Calculated properties

Crystal & Symmetry & Case & Functional & Volume [Å³/atom] \\
\hline
Cu3Mg3S4Te2 & P3m1, #156 & - & GGA-PBEsol & 21.9 \\
calcium sulfide (CaS3) & P-421m, #113 & - & r2SCAN+D3(BJ) & 20.0 \\
YCo4Ga & F-43m & - & PET-OMat-S (machine-learned potential) & 13.8 \\
FeCuC5N6O & I4mm & +1.2% biaxial strain in the (001) plane & r2SCAN+rVV10 & 19.7 \\